Computed values

Crystal  Space group  System  Theory  Remark  Result
Ta2Si  I4/mcm, no. 140  0.2 at.% excess Ta  r2SCAN + dilute-defect thermodynamics  this method missed its lab check on diffusion in compounds; a lower path may exist  Q_eff(V_Si, ⟂ c, 300 °C) = E_f + E_m 7.57 eV; effective activation energy for diffusion in the basal plane via the Si antisite-vacancy pair at 300 °C (formation + migration) 12.74 eV; effective activation energy for diffusion in the basal plane via the Ta antisite-vacancy pair at 300 °C (formation + migration) 6.50 eV; basal-plane apparent activation energy for diffusion by the Si interstitial mechanism at 300 °C, formation plus migration 9.76 eV
vacancy-compensated Mg-doped Pca2₁ Hf0.5Zr0.5O2, Mg on 3.12% of cation sites and vacancies on 1.56% of O sites  -  (111) film at +2% biaxial strain, one quasi-random Zr16Hf15MgO63 cell, single domain, axis 1 the long one and 3 along the polarization as counted from fluorite  r²SCAN  not checked against measurements  e33 -1.27 C m⁻²; e31 -2.76 C m⁻²; e32 -1.85 C m⁻²; e15 -0.43 C m⁻²; e24 0.67 C m⁻²
reaction Ir(MeCp)(cod)* → Ir(cyclo[CCH2CH2CHCHCH2CH2CH])(MeCp)* + H* on Ir(111) precovered with 0.6 (MeCp) per nm²  -  1.61 nm² cell, cod: 1,5-cyclooctadiene  harmonic transition-state theory on rev-vdW-DF2  this method missed its lab check on clean surfaces' barriers; any barrier to entering the layer is left out; may be too fast, as any rise to the separated fragments isn't counted  log10 γ (reaction probability per gas-phase collision with the surface, no blocking by the layer, 300 °C) -0.1
β-Ga2O3  C2/m, no. 12  Ti interstitial migration, path: the lowest for long-range travel along one line, charge +4  GGA-PBEsol  not checked against measurements  activation energy for migration 0.86 eV